First-principles data

1. LuO2 in C2/m: AM05 theoretical band gap 3.6 eV
2. L10 VIr: DFT-PBEsol density of states within about 0.2 eV of the Fermi level 1.063 states/eV per atom, mean Fermi velocity 4.557 10⁵ m/s
3. CdIn4P4S in R3m: DFT-PBEsol elastic constant C13 38.81 GPa, elastic constant C33 118.2 GPa, elastic constant C44 24.87 GPa, Poisson's ratio (Hill average) 0.306, longitudinal speed of sound in a polycrystal 4.669 km/s, transverse speed of sound in a polycrystal 2.469 km/s
4. MgZnCd2Te4 in Cm, +3% biaxial strain in the (010) plane: DFT (r2SCAN) (remark: without LO-TO splitting) highest zone-center phonon 247 cm⁻¹